| Crystal | Space group | Theory | Average Ti Bader charge [e] | Average Ga Bader charge [e] | Average Al Bader charge [e] | Average C Bader charge [e] |
|---|---|---|---|---|---|---|
| Ti4GaAlC2 | P-6m2 | r²SCAN | 1.48 | -0.95 | -0.83 | -2.07 |